Compound	Symmetry	Functional	Electrons per atom (filled shells, Fe 3d)	Band centre from the Fermi level (filled shells, Fe 3d) [eV]	Electrons per atom (filled shells, Rh 4d)	Band centre from the Fermi level (filled shells, Rh 4d) [eV]	Electrons per atom (filled shells, Al 3p)	Band centre from the Fermi level (filled shells, Al 3p) [eV]
Fe$_{3}$Rh$_{4}$Al	Pmmm, #47	DFT-r2SCAN	6.4	-4.07	8.4	-3.38	2.3	-4.40